Computed values

(Na, F) co-substituted perovskite SrHfO₃ (1 Na on Sr sites and 1 F on O sites per 8 formula units), cell relaxed to zero stress, most favorable configuration found, in space group Pm, pseudocubic coordinate system with a ≤ b ≤ c by PBEsol on r2SCAN+rVV10 geometries (remark: not checked against measurements) -> mean Born dynamical charge of fluorine in the a direction -1.07 e, avg. F Born effective charge (BEC, bb component) -2.65 e, avg. F Born effective charge (BEC, cc component) -1.08 e